Computed values

When the point defect Cuᵢ in quartz (SiO₂) in No. 154 (most stable configuration of each charge state) is calculated with HSE06 hybrid DFT (remark: a doubtful state; not checked against measurements), the (+1/-1) charge transition level above the VBM at -1.5% hydrostatic volume change is 5.805 eV, the (+1/-1) charge transition level above the VBM at +1.5% hydrostatic volume change is 5.703 eV, the defect level E(+1/-1) − Ev, (001) biaxial strain of -2% is 5.941 eV, the (+1/-1) charge transition level above the VBM at -1% strain under uniaxial stress along [100], most favorable defect orientation is 5.811 eV and the (+1/-1) charge transition level above the VBM at +1% strain under uniaxial stress along [100], most favorable defect orientation is 5.697 eV. When the gas-phase dissociation Ru(allyl)Br(CO) → Ru(allyl)(CO) + Br is calculated with r²SCAN-D4//ωB97X-D3(BJ) (remark: not checked against measurements), the bond dissociation energy (BDE) at 0 K is 3.66 eV. When polar o-HfO₂ with 3.12% of the cations replaced by Mg and 1.56% of the O sites left vacant as compensation (film orientation (111), biaxial strain +1%, one Hf₃₁MgO₆₃ SQS, switching path: uniform, via Pbcm, oxygen through the cation planes) is calculated with r²SCAN+rVV10 (remark: not checked against measurements), the polarization reversal barrier is 166.2 meV per formula unit, the energy of the polarization-reversed state with respect to the starting state, for a fixed dopant arrangement is -0.6 meV per formula unit, the half the switched polarization along c is 68.2 μC/cm2 and the spontaneous polarization along the film normal is 39.3 μC/cm2. We ran r²SCAN+rVV10 on an α-In₂Se₃ homobilayer in the AbBcA BaCcB configuration with both tetrahedrally coordinated sides at the outer surfaces (at 8 GPa vertical pressure, sites listed from the bottom up, capitals for anions) (remark: not checked against measurements; a layer's own planes slip at some shifts, so it may keep its form only by symmetry; the stacking is a saddle in r2SCAN+rVV10 once the layers' own planes may shear) and found that its highest valence-band energy minus the top-side vacuum energy, at 0.42 of the way from the Γ point to the K point is -4.708 eV, its layer-projected weight of the valence band maximum (VBM) on layer 1 from the bottom is 51 %, its layer-projected weight of the valence band maximum (VBM) on layer 2 from the bottom is 49 %, its Γ-valley conduction band edge Ec relative to the vacuum level on the upper side is -4.206 eV, its fraction of the CBM state localized on layer 1 from the bottom is 47 % and its fraction of the CBM state localized on layer 2 from the bottom is 53 %. We ran rev-vdW-DF2//r²SCAN+rVV10 on Mo(NMe2)4 adsorbed on β-Si3N4(0001) with 6.0 F and 6.0 NH per nm² (undissociated, 0.67 molecules/nm²) (remark: not checked against measurements) and found that its energy of adsorption, negative when adsorption is favorable is -0.48 eV. When an ordered monolayer of the carboxylic acid C12H24O3 (R-COOH → RCOO* + ½ H2, R = 11-hydroxyundecyl) on (110) face of bare molybdenum (surface density 4.09 molecules per nm², 2 in each cell) is calculated with rev-vdW-DF2 (remark: a carboxylate has bent over, and binds through its carbon too), the number of gauche dihedrals in the tail chains is 0 per cell, the average number of molecule–surface bonds is 6 per molecule, the mean bond length between adsorbate O and surface Mo is 2.18 angstrom and the mean bond length between adsorbate C and surface Mo is 2.43 angstrom. When HF adsorbed on the Si-terminated NiSi₂(111) surface is calculated with r²SCAN+rVV10//rev-vdW-DF2 (remark: the same calculation in rev-vdW-DF2 missed its lab check), the Ead (negative = bound) is -0.20 eV. When Zr₃NiO in No. 63 (structure optimized with r2SCAN, axes chosen so that b > c > a) is calculated with r2SCAN meta-GGA, the areal ballistic conductance for transport normal to the (001) plane is 0.405 ×10¹⁵ S/m², the areal ballistic conductance for transport normal to the (100) plane is 0.545 ×10¹⁵ S/m², the areal ballistic conductance for transport normal to the (010) plane is 0.411 ×10¹⁵ S/m², the areal ballistic conductance for transport normal to the (110) plane is 0.532 ×10¹⁵ S/m², the areal ballistic conductance for transport normal to the (101) plane is 0.553 ×10¹⁵ S/m² and the areal ballistic conductance for transport normal to the (011) plane is 0.445 ×10¹⁵ S/m². We ran RPBE-D3//r²SCAN+rVV10 on Zr(NEtMe)4 adsorbed on hydroxylated anatase TiO2(001), with 4.7 terminal OH per nm² (coverage 0.39 per nm², reacted: ZrC12H34N4 (with H2 from the surface, on O)) (remark: not checked against measurements; the real surface's reconstruction is left out; other products may be lower) and found that its reactive chemisorption energy, gas-phase reference (negative = exothermic) is -3.29 eV. When an O atom (bonded to 2 Ga and 1 Zn at 1.89 to 1.92 Å) in a-GaZnO (Ga:Zn = 1:2) (quenched structure 1, no defects) is calculated with HSE06 on r²SCAN geometries (remark: such values missed their lab check; a learned potential made the glass), the C_Q(¹⁷O) is -3.38 MHz. When the gas-phase dissociation ZrMe3⁻ → ZrMe2 + CH3⁻ is calculated with ωB97M-V//ωB97X-D3(BJ) (remark: not checked against measurements; a ground state's spin is unsure), the ΔE_diss(0 K) is 3.61 eV. We ran DD-RSH-CAM on Mn on C's site in 4H-SiC (on the 2a site with 4 Si neighbours at a mean 1.89 Å) and found that its closest manganese–silicon distance, charge state 0 is 2.12 angstrom, its Mn displacement from the ideal lattice site, charge state 0 is 1.08 angstrom, its closest manganese–silicon distance, charge state -1 is 2.07 angstrom and its Mn displacement from the ideal lattice site, charge state -1 is 1.05 angstrom. When the point defect Na_Mo in 2H-MoSe₂ in No. 194 is calculated with r²SCAN+rVV10 with HSE06 band edges (remark: a further charge may be stable), the q_min (lowest stable charge state) is -2 e. When a freestanding 0.76-nm-thick (100)-oriented thin film of Rh in No. 225 (4 atomic layers thick, top surface covered by an ordered chlorine overlayer at 6.9 atoms nm⁻², T = 300 K, current ∥ [001]) is calculated with r2SCAN meta-GGA (remark: not checked against measurements; for the clean film: magnetic here, unlike the bulk, perhaps spuriously; for the clean film: functionals differ widely on its moments), the ballistic conductance relative to the clean film along the same crystal direction is 0.862. We ran r2SCAN meta-GGA on interstitial H near the interface of SiO₂ with the polar 4H-SiC faces, (0001) and (000-1) (2.0 Å into the amorphous SiO2 from interface 2, the C face, (000-1), of 4H-SiC against SiO2, bonded to 1 O at charge +1, bonded to 1 C at charge -1) (remark: one site in one model; shallow levels aren't counted; the H stays a proton, with its electrons on the stack's own atoms; its depth differs with its charge) and found that its stable charge state in the p-type limit (EF at the top of the 4H-SiC valence band) is 1 e and its stable defect charge in the n-type limit (EF = E_CBM) of 4H-SiC is -1 e. We ran RPBE on r²SCAN geometries on vacancy-assisted ruthenium migration in TaSi₂ in No. 180 (substitutional on the Ta site, paired with V_Ta) (remark: not checked against measurements) and found that its solute–vacancy binding energy (positive = attractive) is 0.28 eV. When Rh adatom on CsCl-type RhAl(110), one per surface cell (lateral cell area of 100 Å²) is calculated with r²SCAN + Boltzmann transport (remark: this method missed its lab check on pure metals; a wider cell would probably scatter more), the drift-momentum loss fraction 1 − p on electron scattering (specular = 0) is 0.185, the surface-scattering contribution to the resistivity–thickness product per surface, thick-film limit, averaged over current directions is 5.23 μΩ cm nm, the thickness-normalized surface resistivity contribution, Δρ·t per surface, thick film, [001] current direction is 4.26 μΩ cm nm, the thickness-normalized surface resistivity contribution, Δρ·t per surface, thick film, [1-10] current direction is 6.29 μΩ cm nm, the diffuse surface scattering cross section per defect is 8.3 Å² and the defect-induced increase in the resistivity-thickness product, scaled to a defect density of 1 nm⁻² is 2.34 μΩ cm nm. When the gas-phase dissociative ionization e⁻ + SnH3Et → SnH3 + C2H5⁺ + 2 e⁻ is calculated with r²SCAN-D4//ωB97X-D3(BJ) (remark: not checked against measurements), the 0 K thermochemical limit for the reaction is 10.73 eV. When the reaction AlH2(Cp)* → AlH2* + (Cp)* on Al-terminated RuAl(100) is calculated with harmonic transition-state theory on r²SCAN+rVV10//rev-vdW-DF2 (remark: the same calculation in rev-vdW-DF2 missed its lab check on barriers), the log10 kf(200 °C) in s⁻¹ is 3.8, the log10 kf(300 °C) in s⁻¹ is 5.3, the log10 kf(400 °C) in s⁻¹ is 6.4, the log10(k_rev/s⁻¹) at 300 °C, per site at unit coverages is 8.5 and the log10 of the reaction probability per gas-surface collision at 300 °C is 0.0. When a single Ru adatom on uncoated InP(110) is calculated with r²SCAN+rVV10 (remark: this method missed its lab check on barriers; the adatom is metastable, as it's lower once it enters or rearranges the surface; it may sink or react before it hops; it lies within the top layers, so is no ordinary adatom), the hopping diffusion barrier E_hop along the lowest-barrier direction is 0.458 eV and the hopping diffusion barrier E_hop along the next-easiest direction after the easiest is 1.472 eV. We ran transition-state theory on r²SCAN+rVV10 with PBEsol's prefactor on an isolated Cu adatom on Cu(100) with in-surface Mn at a concentration of 1/4 ML (remark: not checked against measurements; the added element's arrangement is assumed) and found that its rate constant k_hop(25 °C) per path, easiest direction is 92 s⁻¹, its rate constant k_hop(100 °C) per path, easiest direction is 13000 s⁻¹, its rate constant k_hop(250 °C) per path, easiest direction is 3.4e+06 s⁻¹ and its rate constant k_hop(400 °C) per path, easiest direction is 7.6e+07 s⁻¹. When a freestanding Hf₀.₅Zr₀.₅O₂ membrane with (001) faces and 4 cation layers, derived from the polar oIII polymorph (Pca2_1) (polar axis: c, cation order: alternating Hf/Zr planes, substitution: 2 F for one O, substitutions per face: 2 per 26 Å² cell, face labels: by as-cut polarization) is calculated with PBEsol on r²SCAN+rVV10 geometries (remark: not checked against measurements; the film left that phase as it relaxed, and what it became depends on the search; rough, as the bare film leaves this phase), the reaction energy relative to the bare film per O replaced by 2 F, consuming HF and releasing H₂O (negative if favorable) is -2.331 eV. We ran ωB97M-V//ωB97X-D3(BJ) on the gas-phase dissociation WCl2Br2⁺ → WCl2Br⁺ + Br (remark: not checked against measurements; a ground state's spin is unsure) and found that its ΔE_diss(0 K) is 3.23 eV. We ran ωB97X-D3(BJ) on gaseous SiHFBr2⁺ (doublet, cation of: dibromofluorosilane) and found that its widest angle at silicon between Si–Br and Si–H bonds is 116 degrees and its F–Si–H angle is 115 degrees.